Simulation summary

1. Ti8MoSi2 in No. 12: DFT (r2SCAN) formation energy -0.30 eV per atom
2. Ra2SrPoO6 in No. 148: DFT (r2SCAN) formation energy -2.28 eV per atom